First-principles data

[r2SCAN+rVV10] layered hexagonal (held flat) ZnO with Cd on 16.7% of the cation sites, stress-free, one quasi-random Zn40Cd8O48 cell: volume per cation = 23.67 Å3, c/a lattice parameter ratio = 1.301
[r2SCAN meta-GGA] amorphous In-Ga-Zn oxide (In:Ga:Zn = 1:1:2), O atom (bonded to 2 In and 2 Zn; 2.74 Å from the defect) at an O vacancy (charge +2; the missing O was bonded to 2 Ga and 1 Zn; nearest metals Ga at 1.7 Å, Zn at 1.9 Å, Ga at 1.9 Å, Zn at 3.3 Å and In at 3.3 Å) (remark: not checked against measurements; a learned potential made the glass; the structure isn't a minimum in HSE06; includes a lasting rearrangement of the glass; without the cell's charged background, about 0.2 eV higher per unit of positive charge; with the core hole its sign may differ): initial-state O 1s core-level binding energy shift relative to the O average in the defect-free film = 0.16 eV, ΔEB(O 1s, initial state) with respect to the same site in the defect-free cell = 0.34 eV
[ωB97M-V without VV10//ωB97X-D3(BJ)] gaseous WO2Me2, name: dimethyldioxotungsten (remark: not checked against measurements): mean static electronic polarizability ⟨α⟩ = 10.5 Å3
[RPBE//rev-vdW-DF2] OSiO adsorbed on the (10-12) facet of TaSi2 with Si as the terminating layer (remark: the same calculation in rev-vdW-DF2 missed its lab check): E_f [H2O(g)/SiH4(g)/H2(g) reference] = -1.43 eV
[HSE06 on r2SCAN geometries] InGaZnO4 in a low-density amorphous state at 5.24 g/cm³, Ga atom (bonded to 4 O; 3.56 Å from the defect) at interstitial H (charge -1; as H on metal; nearest metals Zn at 1.6 Å, Zn at 1.7 Å, Ga at 2.7 Å, Zn at 3.1 Å and In at 3.1 Å) (remark: such values missed their lab check; a learned potential made the glass; usually not the lowest form at this charge): quadrupole interaction constant C_Q of the ⁷¹Ga nucleus = 12.0 MHz
[rev-vdW-DF2//r2SCAN+rVV10] low-cristobalite SiO2(101) with 4.9 single silanol groups per square nanometre, reaction O-Mo(NtBu)2(NMe2)* + H → O-Mo(NtBu)2* + HNMe2 (ligand's removal by a hydrogen atom; following O-H* + Mo(NtBu)2(NMe2)2 → O-Mo(NtBu)2(NMe2)* + HNMe2; the grafted Mo is bonded to one O of the surface), cell cross-section 1.63 nm² parallel to the surface (remark: not checked against measurements; the surface has already gained unpaired spins): activation barrier from the adsorbed state = 0.25 eV
[r2SCAN+rVV10] Si(110), with one H on each top Si atom, band of the symmetric Mo-O stretch of O bonded to Mo (one mode per cell) at the reacting site after the step Si-H* + MoO2Cl2 → Si-MoO2Cl* + HCl, 1.3 nm² cell (remark: the product may have lower forms): average length of the stretching bonds = 1.685 Å, Cartesian interatomic force constant along the bond = 48.9 eV/Å²
[PBEsol on r2SCAN geometries] Si0.5Ge0.5(100)(2×1) with one H at each end of every dimer, after taking up 0.8 × 10¹⁴ HF/cm², recoil ejection of GeH2 from the surface, kick along the outward normal to the group GeH2 as a whole, which has 1 Ge-Si and 1 Ge-Ge bonds to the surface and whose Ge lies 1.38 Å below the highest atom, 1.22 nm² cell at 0 K (remark: not checked against measurements): energy to remove a neutral GeH2 fragment to infinity without any relaxation = 4.35 eV
[HSE06 hybrid DFT] F on O's site in amorphous In-Zn oxide (In:Zn = 5:1), at an O site originally bonded to Zn at 1.97 Å, Zn at 2.01 Å, In at 2.16 Å, In at 2.18 Å, Fermi level at the conduction band minimum, against ½F2 and ½O2 (remark: a learned potential made the glass; not checked against measurements; one site in one model): charged-state formation energy (q = +1) = -1.43 eV, charged-state formation energy (q = -1) = 1.15 eV
[r2SCAN meta-GGA] F-modified Cu(111) (1.5 F nm⁻² added to the bare surface), recoil ejection of CuF from the surface, kick along the outward normal to the group CuF as a whole with ligands that it shared with its neighbours, which has 9 Cu-Cu and 2 F-Cu bonds to the surface and whose Cu lies 1.40 Å below the highest atom, 0.66 nm² cell at 0 K: mean length of its Cu-Cu bonds to the surface (before the kick) = 2.55 Å, mean length of its F-Cu bonds to the surface (before the kick) = 2.06 Å, Cu-F bond length within the group (before the kick) = 2.08 Å, sum of Bader charges over the group's atoms prior to recoil = -0.55 e, initial Bader charge of the Cu recoil atom = 0.18 e, average net atomic charge (Bader) per Cu atom bonded to it before the recoil is applied = 0.04 e
[HISS] B on Si's site near the interface of HfO2/SiO2 on Si0.75Ge0.25(001) strained to Si, 3.1 Å into the Si0.75Ge0.25 from interface 1, the upper (001) face of Si0.75Ge0.25 against SiO2 (remark: one site in one model; shallow levels aren't counted): q (E_VBM ≤ EF ≤ E_CBM, Si0.75Ge0.25) = -1 e
[r2SCAN-D4//ωB97X-D3(BJ)] gas-phase dissociation InMe3(PMe3) → InMe2(PMe3) + CH3 (remark: not checked against measurements): BDE(0 K) = 2.50 eV
[ωB97M-V//r2SCAN+rVV10] amorphous HfO2 with 6.7 OH per 100 Å² of surface, reaction O-H* + HfCp2Cl2 → O-Hf(C5H5)Cl2* + CpH (HfCp2Cl2 = dichlorobis(cyclopentadienyl)hafnium) at a full inhibitor layer of butanethiol (bound by BuSH + OH* → C4H9S* + H2O; 3.3 per nm²), less one molecule per cell,, cell footprint 1.19 nm² (remark: not checked against measurements; one patch of a glass that a learned potential made): reaction energy to the adsorbed products, relative to the separated reactants = -1.09 eV, overall reaction energy, separated reactants to separated products = -0.72 eV
[rev-vdW-DF2 on r2SCAN+rVV10 geometries] glassy phosphosilicate network of composition Si32P4O74 with 0.125 P atoms per Si, one HCl molecule (remark: not checked against measurements; the glass is a bond-switching model; for the intact gas, which may also react with the glass; in some cells a lower path may be missing): median percolation barrier for permeation through 5 glass cells, each measured from the free gas = 1.22 eV, median diffusion barrier over 5 cells (highest point on the lowest-barrier path through the glass, relative to the lowest-energy site) = 1.64 eV
[DLPNO-CCSD(T)/CBS//B3LYP-D4 plus ωB97M-V/SMD solvation with no outer waters] the aqueous equilibrium [SiO(OH)3]⁻ + H4SiO4 ⇌ [Si(H2SiO4)(OH)3]⁻ + H2O, ligand, in any protonation state: silicate (remark: not checked against measurements, and ωB97M-V/SMD's mean absolute error on binding constants is 8.1 log units): log10 equilibrium constant (25 °C) = 3.2
[CCSD(T)//ωB97X-D3(BJ)] gaseous TiHF2, name: difluorohydridotitanium (remark: not checked against measurements): ionization energy without geometry relaxation = 9.36 eV, ionization energy (adiabatic) = 8.96 eV, electron affinity (vertical) = 0.85 eV, adiabatic electron affinity (EA_a) = 1.07 eV, vertical detachment energy (VDE) of the anion = 1.44 eV
[RPBE//r2SCAN+rVV10] CoCl2(10-14), reaction Co(CH3)* + Cl* → Co vacancy + CoCl(CH3)(g) at a top Co atom (originally bonded to 5 Cl), simulation cell with a 1.49 nm² cross-section parallel to the surface (remark: not checked against measurements; another spin state is close in energy): desorption energy of the etching product = 0.43 eV
[RPBE ΔSCF on r2SCAN+rVV10 geometries] adsorbate-free Mo(110), N atom (bonded to 2 C and Ti) of intact adsorbed Ti(NMe2)4, adsorbate coverage of 0.89 per nm² (remark: its lab check passed, but had no case like this; the hole is probably overscreened in this small cell; a charge-transfer final state, so the main line may lie higher): nitrogen 1s electron binding energy below the Fermi level after calibration against a single experimental peak = 397.99 eV
[r2SCAN-D4//ωB97X-D3(BJ)] reaction Mo(O2CH)(g) → Mo(g) + O2CH(g) (remark: not checked against measurements): BDE(0 K) = 3.40 eV
[CCSD(T)//PBE0-D3(BJ)] gas-phase reaction Al(N(CH3)2)(CH3)2 → AlH(CH3)2 + CH3NCH2 (remark: the same calculation in ωB97M-V missed its lab check on main-group barriers; the saddle lies below the separated products): Eyring activation enthalpy at 298 K (single step) = 165.2 kJ/mol
[ωB97M-V/SMD//B3LYP-D4 with no outer waters and a literature proton hydration energy] the aqueous equilibrium [GeF3(OH)2]⁻ + H2O ⇌ [GeF3(OH)3]²⁻ + H⁺ (remark: this method missed its lab check; the method's mean absolute error on like measurements is 4.1 log units): negative base-10 logarithm of the acid dissociation constant at 25 °C = 11.5, standard free energy of reaction (ΔG°_r, 25 °C) = 65.8 kJ/mol
[binary-encounter-Bethe (BEB) theory on Hartree-Fock orbitals with an ωB97M-V threshold] gaseous V(NEtMe), name: (ethylmethylamido)vanadium (remark: not checked against measurements; Hartree-Fock's electronic state may differ from DFT's): Maxwell-averaged electron ionisation rate coefficient ⟨σv⟩ at Te = 2 eV = 1.8e-15 m³/s, Maxwell-averaged electron ionisation rate coefficient ⟨σv⟩ at Te = 3 eV = 7.7e-15 m³/s, Maxwell-averaged electron ionisation rate coefficient ⟨σv⟩ at Te = 5 eV = 3.1e-14 m³/s, Maxwell-averaged electron ionisation rate coefficient ⟨σv⟩ at Te = 10 eV = 1.2e-13 m³/s
[B3LYP-D4/C-PCM] Ge–H oxidation reaction of GeH3-H with the HO2⁻ ion in aqueous solution, one-step oxidation, [etchant] = 1 M, 3 extra explicit H2O (remark: this method missed its lab check; ωB97M-V's barriers for Ge and SiGe are far above those from measured etch rates): increase in Gibbs energy at 25 °C across the pair of points setting the barrier in ωB97M-V = 110.5 kJ/mol
[r2SCAN+rVV10] a free-standing (110) film of 8 cation layers cut from polar orthorhombic (Pca21) ZrO2, polar axis c, with 1 × (O replaced by NH) on each face per 37 Å² cell (remark: not checked against measurements; sensitive to the arrangement of H; the k-mesh can miss a band edge): average bulk-based EA of the two surfaces = 1.64 eV
[HSE06-D3(BJ)//r2SCAN+rVV10] amorphous Al2O3 with 7.2 OH per 100 Å² of surface, reaction PhSH → SPh* + H* (by S-H scission; PhSH = benzenethiol), cell footprint 1.11 nm² (remark: not checked against measurements; one patch of a glass that a learned potential made; the slab has a lower form): reaction energy to the adsorbed products, relative to the separated reactants = -1.06 eV
[a collision-limit estimate on ωB97M-V//PBE0-D3(BJ)] gas-phase reaction Sc(dmp)3 → Sc(dmp)2 + dmp, dmp: 3-dimethylaminopropyl (remark: not checked against measurements; the functionals disagree widely): log10 k∞ (s⁻¹), upper bound, 200 °C = -14.4, log10 k∞ (s⁻¹), upper bound, 300 °C = -8.0, log10 k∞ (s⁻¹), upper bound, 400 °C = -3.5
[harmonic transition-state theory on optB88-vdW//rev-vdW-DF2] reaction Ir(Cp)* → Ir(cyclo[CCHCHCHCH])* + H* on Al/Ir-terminated IrAl(110) (remark: the same calculation in rev-vdW-DF2 missed its lab check on barriers): base-10 logarithm of the forward reaction rate constant in s⁻¹ at 200 °C = -0.4, base-10 logarithm of the forward reaction rate constant in s⁻¹ at 300 °C = 1.7, base-10 logarithm of the forward reaction rate constant in s⁻¹ at 400 °C = 3.2, log10 of the reverse reaction rate per site in s⁻¹ at unit coverages and 300 °C = 4.4
[PBE0-D3(BJ)/SMD//B3LYP-D4] the aqueous cleavage of the Si-N bond of SiF3-NHSiH3 (a cluster model of silicon nitride) by H3PO4, 3 further explicit waters, etchant at 1 mol/L, associative path (remark: this method missed its lab check; the change with temperature is unreliable; ωB97M-V's Si-N barriers are far below those from measured etch rates): log10 of the pseudo-first-order Eyring rate constant per bond in s⁻¹ at 80 °C and 1 mol/L etchant = 6.6, log10 of the pseudo-first-order Eyring rate constant per bond in s⁻¹ at 160 °C and 1 mol/L etchant = 5.8
[transition-state theory on optB88-vdW//r2SCAN+rVV10] clean TiN(100), MoF6 adsorbed on a full inhibitor layer of butylphosphonic acid (bound by BuPO3H2 → PC4H10O3* + ½ H2; 5.6 per nm²), less one molecule per cell,, cell footprint 1.78 nm² (remark: not checked against measurements; it binds more strongly between the inhibitors; the adsorbed precursor is ionized, so this holds only at about one per cell; with estimated vibrations): Arrhenius E_des for intact molecular desorption at 400 °C = 1.41 eV, decadic logarithm of the molecular desorption rate constant in s⁻¹ at 250 °C = 1.7, decadic logarithm of the molecular desorption rate constant in s⁻¹ at 400 °C = 4.8, decadic logarithm of the molecular desorption rate constant in s⁻¹ at 550 °C = 6.7
[transition-state theory on rev-vdW-DF2//r2SCAN+rVV10 (no better than guessing on published processes)] bare (100)-oriented Si substrate with p(2×2)-ordered buckled dimers vs. an a-SiO2 substrate with 4.1 surface OH groups/nm², initial uptake of Si2H6 with no inhibitor, at 10 Pa precursor (remark: this method missed its lab check on sticking probabilities; first steps on ideal surfaces, not a film's selectivity; one patch of a glass that a learned potential made; the limits are for a further step that takes 1 s or no time; the slab has a lower form; this approach missed its lab check on selectivity): log10 relative uptake rate (bare Si vs. SiO2, 500 °C, lower limit) = 7.1, log10 relative uptake rate (bare Si vs. SiO2, 600 °C, lower limit) = 6.5, upper-bound log10 relative uptake rate on clean, unpassivated Si with respect to SiO2 at 500 °C = 9.2, upper-bound log10 relative uptake rate on clean, unpassivated Si with respect to SiO2 at 600 °C = 8.2
[HSE06 (relaxed in HSE06)] a-InGaZnO (In:Ga:Zn = 2:1:2) with one O atom replaced by F, oxygen position formerly bound to one zinc (2.01 Å) and three indium atoms (2.08, 2.19, 2.24 Å) (remark: a learned potential made the glass; not checked against measurements; one site in one model): energy change on filling the oxygen vacancy from ½F2 (charge 0 before and +1 after, Fermi level at the conduction band edge, negative if favourable) = -4.00 eV, energy change on filling the oxygen vacancy from ½F2 (charge +2 before and +1 after, Fermi level at the conduction band edge, negative if favourable) = -5.35 eV
[DFT (PBEsol)] 180° domain wall on the (110) plane in tetragonal BaTiO3, at -2% biaxial strain perpendicular to the polar axis (remark: the same calculation in r2SCAN+rVV10 missed its lab check): 2ξ from tanh fit of the wall profile = 3.1 Å